Cu2CdSiTe2Se2 [No. 42] / r2SCAN / fixed-lattice dE_VBM/dT at 300 K: 0.02 meV/K / VBM ZPR (fixed lattice): 10 meV / fixed-lattice ΔE_VBM(300 K): 13 meV
Ga2Te5 [No. 87] / r2SCAN+rVV10 / average phonon frequency of the Ga atoms: 159 cm-1 / average phonon frequency of the Te atoms: 99 cm-1